{"formula": "Pb₅Sn₂Se₂Te₅", "sg": "Cm", "case": "Ga_Sn center (next to 3 Se and 3 Te), 1 in every 6 substituted", "xc": "HSE06", "remark": "doubtful: it includes the strain energy of another functional's geometry", "substitution energy [eV]": 0.62}